Calculated properties

compound & symmetry & system & method & remark & result \\
\hline
rhombohedral CuCdSn₂O₆ & R3, #146 & external pressure of 10 GPa & DFT-PBEsol & - & mean density of states in a window of roughly ±0.2 eV centred on EF 0.320 states/eV per atom; spin polarisation in the vicinity of the Fermi level -99.79 %; maximum local spin moment 0.630 μB \\
cubic Ta₄C₃N & Pm3̄m, #221 & - & DFT-PBEsol & doubtful & mean density of states in a window of roughly ±0.2 eV centred on EF 0.321 states/eV per atom \\